B3LYP run on C15 Pt2Ce finished: Ce spin magnetic moment m_s = 1.02 μ_B